A-La₂O₃, Zn on the La site (ZnLa), charge -2, spin 1/2, about Cs symmetry, nucleus: La with 7 O at 2.38 to 2.82 Å, 3.73 Å from the atom with the most spin, mean of 3 alike | HSE06 (remark: this charge is never the stable one; the isotropic part lacks core polarization) | isotropic HFCC for lanthanum-139: 34.0 MHz | anisotropic ¹³⁹La hyperfine coupling constant b (A∥ = a + 2b): 4.98 MHz